Computed values

The (100) surface of LiCuAl2Te4 (lithium copper aluminum telluride) (space group I-4) was studied in the study of adsorption in HSE06 (starting from r2SCAN's structures), where its adsorption energy of H by HSE06 equals 0.38 eV. Within r2SCAN+rVV10, ordered CdTe0.25Se0.25S0.5 (space group I-42m) is found to have a formation energy of -0.68 eV per atom. Within r2SCAN, MgCd2O3 (space group Cmc21) is found to have a flatness of the equilibrium shape of 1.07, a mean surface energy of the equilibrium shape of 1.17 J/m² and a formation energy of a 5 nm particle of -1.615 eV per atom. Within G0W0 from r2SCAN (with r2SCAN's spin-orbit coupling added), Bi4SiSe7 (space group P-3m1) is found to have a calculated least direct gap by G0W0 with spin-orbit coupling of 0.33 eV and a calculated excess of the least direct gap over the band gap by G0W0 with spin-orbit coupling of 0.00 eV.